## Zr2CoRuSi2 (C2/m)
BEEF-vdW results
remark: doubtful: it includes the strain energy of another functional's geometry
mixing energy relative to ZrCoSi and ZrRuSi in the Cmcm structure: -8.995 meV atom⁻¹

## triclinic Zr₄Co₃RuSi₄ (P-1, triclinic)
HSE06 results
remark: doubtful: it includes the strain energy of another functional's geometry
mixing energy relative to ZrCoSi and ZrRuSi in the Cmcm structure: -2.563 meV atom⁻¹